Formula; Space group; Functional; Remark; Enthalpy of mixing ΔH_mix from the P4mm end members Pb2TiSnO6 and Pb2HfSnO6 [meV per atom]
Pb4HfTiSn2O12; I4mm; HSEsol; doubtful: it includes the strain energy of another functional's geometry; -0.082